Computed values

LAK gives FeCo2Pt (P-6m2) a net spin moment of 1.7 μB per atom.
PBEsol gives NaMn2InTe4 (I-42m) a net spin moment of 0.0 μB per atom.
revPBE gives HgMn2SeTe2 (P3m1) (remark: not the ground state) a net spin moment of 1.7 μB per atom.
PBE gives Cd2MnGe (P-42m) a net spin moment of 0.4 μB per atom.
LDA predicts that VBiO2Se2 (P-6m2) has a net spin moment of 0.0 μB per atom.
LDA predicts that NiFe7 (Im-3m) ((111)-plane biaxial strain: +1.6%) has a net spin moment of 2.2 μB per atom.
PBEsol gives Al8Fe4Zr (I4/mmm) (antiferromagnetic order between adjacent (110) planes) a net spin moment of 0.0 μB per atom.
LDA gives Fe2SiO4 (Fmm2) (+6.75% shear strain between [010] and [100]) a net spin moment of 0.0 μB per atom.
r²SCAN gives manganese selenate (Pnma) a net spin moment of 0.0 μB per atom.
PBE predicts that MoSnN2Br2 (P-6m2) (remark: doubtful) has a net spin moment of 0.2 μB per atom.
WC+SOC gives L10 NiCo (P4/mmm) a net spin moment of 1.1 μB per atom. Measurements on NiCo (Fm-3m) find a saturation moment per atom of 1.2 μB (extrapolated to 0 K and infinite field, magnetic induction).
PBEsol gives FeSbS4 (P-6m2) a net spin moment of 0.3 μB per atom.
PBEsol gives BiPtEu (P-6m2) (under 2 GPa) a net spin moment of 2.3 μB per atom.
PBEsol gives TiWHf2O8 (Cmm2) (ε_[001] = -1.2%, uniaxial) a net spin moment of 0.2 μB per atom.
WC gives NiVSi (F-43m) (in the unit cell of TaNiSi) a net spin moment of 0.3 μB per atom.
rev-vdW-DF2 predicts that VWSe2Te2 (P-6m2) (FM state) has a net spin moment of 0.1 μB per atom.